DFT results

formula  symmetry  case  functional  result
germanium (Ge)  Ia-3  substitutional As (As_Ge), sublattice concentration 1/32  DFT (r2SCAN)  substitutional energy 0.3 eV
HfZrNbTe6  Cm  sheet, 2 layers  r2SCAN+rVV10  work function Φ 4.8 eV
CoNiB  Ima2  (010) surface, 4.9 Å film  DFT (PBEsol)  average nearest-neighbor distance 1.970 Å; film thickness t from the outermost nuclear positions 3.926 Å; min. internuclear distance 1.951 Å
Li4SiGeO6  Cm  -  DFT (PBEsol)  calculated density 3.040 g/cm³; average nearest-neighbor distance 1.756 Å; unit-cell edge length a 5.423 Å; lattice parameter b 9.496 Å; c-axis lattice parameter 4.762 Å; conventional-cell β 90.17 °